Simulation summary

When the gas-phase DI channel e⁻ + AsI3 → 2e⁻ + AsI2⁺ + I is calculated with r2SCAN-D4//ωB97X-D3(BJ) (remark: not checked against measurements), the thermochemical threshold energy at 0 K is 9.87 eV.
We ran ωB97M-V//ωB97X-D3(BJ) on the gas-phase dissociative ionization e⁻ + Co(O)H → CoO⁺ + H + 2 e⁻ (remark: not checked against measurements) and found that its thermochemical threshold energy at 0 K is 11.12 eV.
We ran r2SCAN-D4//ωB97X-D3(BJ) on the gas-phase dissociative electron attachment e⁻ + P(vinyl)2 → P(vinyl) + C2H3⁻ (remark: not checked against measurements) and found that its thermochemical threshold energy at 0 K is 2.76 eV.
We ran PBE0-D3(BJ)//ωB97X-D3(BJ) on the gas-phase ion-pair formation e⁻ + Te(iPr)F → Te(iPr)⁺ + F⁻ + e⁻ (remark: not checked against measurements) and found that its thermochemical threshold energy at 0 K is 8.30 eV.
We ran r2SCAN-D4//ωB97X-D3(BJ) on the gas-phase ion-pair formation e⁻ + SH(NEtMe) → S(NEtMe)⁺ + H⁻ + e⁻ (remark: not checked against measurements) and found that its thermochemical threshold energy at 0 K is 9.72 eV.
When the gas-phase ion-pair formation e⁻ + Ta(NtBu)(OH)3 → Ta(NtBu)(OH)2⁺ + OH⁻ + e⁻ is calculated with ωB97M-V//ωB97X-D3(BJ) (remark: not checked against measurements), the thermochemical threshold energy at 0 K is 10.64 eV.
We ran PBE0-D3(BJ)//ωB97X-D3(BJ) on the gas-phase dissociative electron attachment e⁻ + BHMeCl → BHMe⁻ + Cl (remark: not checked against measurements) and found that its thermochemical threshold energy at 0 K is 5.43 eV.
When the dissociation of an isolated TiBr3 molecule into TiBr2 and Br⁻ upon capture of a free electron is calculated with ωB97M-V//ωB97X-D3(BJ) (remark: not checked against measurements), the thermochemical threshold energy at 0 K is 0.32 eV.